1. Fe<sub>2</sub>PBi (No. 187), at 5 GPa: DFT (PBE) (remark: doubtful) unit-cell edge length a 3.258 Å, c-axis length 6.558 Å, ρ 9.685 g cm⁻³, shortest Bi nearest-neighbour distance 2.758 Å, longest Bi–neighbour distance in the first coordination sphere 2.758 Å, volumetric change -4.384 %
2. Ca<sub>2</sub>Ni<sub>6</sub>P<sub>5</sub> (No. 139), +1.5% uniaxial strain along [001]: DFT (PBEsol) unit-cell edge length a 3.809 Å, c-axis length 23.95 Å, ρ 5.613 g cm⁻³, average nearest-neighbor distance 2.355 Å, shortest Ca nearest-neighbour distance 2.925 Å, longest Ca–neighbour distance in the first coordination sphere 3.037 Å
3. SnSiO4 (Pmn21), Pm order with 33% unlike pairs: DFT (PBEsol) unit-cell edge length a 2.961 Å, lattice constant b 9.099 Å, c-axis length 4.427 Å, ρ 5.868 g cm⁻³, average nearest-neighbor distance 1.860 Å
4. ordered Ge<sub>0.125</sub>Si<sub>0.875</sub> (No. 8), at 1 GPa: DFT (PBEsol) unit-cell edge length a 12.76 Å, lattice constant b 3.849 Å, c-axis length 6.660 Å, ρ 2.777 g cm⁻³, average nearest-neighbor distance 2.346 Å, shortest Si nearest-neighbour distance 2.336 Å
5. merenskyite (palladium ditelluride), +2% uniaxial strain along [1-100]: DFT (PBEsol) unit-cell edge length a 4.087 Å, c-axis length 5.058 Å, ρ 8.330 g cm⁻³, average nearest-neighbor distance 2.696 Å, shortest Pd nearest-neighbour distance 2.696 Å, longest Pd–neighbour distance in the first coordination sphere 2.707 Å [experimental value: unstrained PdTe2 (Cd(OH)2 (C6) type, P-3m1): density 8.33 g/cm³ (single crystal, pycnometry); unstrained PdTe2 (merenskyite, P-3m1): a = 4.037, c = 5.132 Å]
6. Sn2Cd2SeTe3 (Pmm2), -1.2% uniaxial strain along [001]: rev-vdW-DF2 unit-cell edge length a 4.344 Å, lattice constant b 12.35 Å, c-axis length 4.287 Å, ρ 6.670 g cm⁻³, average nearest-neighbor distance 2.997 Å, shortest Sn nearest-neighbour distance 2.932 Å
7. ordered Hf<sub>0.25</sub>Ti<sub>0.75</sub>Si (No. 47): DFT (PBE) unit-cell edge length a 3.697 Å, lattice constant b 4.365 Å, c-axis length 7.644 Å, ρ 5.849 g cm⁻³, average nearest-neighbor distance 2.639 Å, shortest Ti nearest-neighbour distance 2.607 Å
8. GeSc<sub>2</sub>Se<sub>2</sub>Te<sub>2</sub> (No. 44), -3.6% uniaxial strain along [001]: DFT (PBE) unit-cell edge length a 5.725 Å, lattice constant b 5.809 Å, c-axis length 10.94 Å, ρ 5.253 g cm⁻³, average nearest-neighbor distance 2.685 Å, shortest Se nearest-neighbour distance 2.570 Å
9. wurtzite cadmium sulfide (No. 186), -2.4% biaxial strain in the (11-20) plane: DFT (PBEsol) unit-cell edge length a 4.086 Å, c-axis length 6.559 Å, ρ 4.932 g cm⁻³, average nearest-neighbor distance 2.506 Å, shortest Cd nearest-neighbour distance 2.506 Å, longest Cd–neighbour distance in the first coordination sphere 2.515 Å [experimental value: unstrained CdS (greenockite (wurtzite), P63mc): a = 4.15, c = 6.73 Å; unstrained CdS (hexagonal, P63mc): density 4.82 g/cm³ (298 K)]
10. In<sub>5</sub>Ga<sub>2</sub>P<sub>4</sub>As<sub>3</sub> (No. 160): DFT (PBE) unit-cell edge length a 4.191 Å, c-axis length 72.18 Å, ρ 4.819 g cm⁻³, average nearest-neighbor distance 2.545 Å
11. ordered In<sub>0.8</sub>Ga<sub>0.2</sub>P<sub>0.6</sub>Sb<sub>0.4</sub> (No. 160), -1.5% biaxial strain in the (11-20) plane: DFT (PBEsol) unit-cell edge length a 4.237 Å, c-axis length 52.08 Å, ρ 5.253 g cm⁻³, average nearest-neighbor distance 2.553 Å, shortest In nearest-neighbour distance 2.514 Å, longest In–neighbour distance in the first coordination sphere 2.781 Å
12. cubic BaZrO3 (Pm-3m): DFT (PBEsol) unit-cell edge length a 4.191 Å, ρ 6.240 g cm⁻³, average nearest-neighbor distance 2.269 Å [experimental value: a = 4.185 Å (cubic), density 6.26 g/cm³ (cubic, theoretical density)]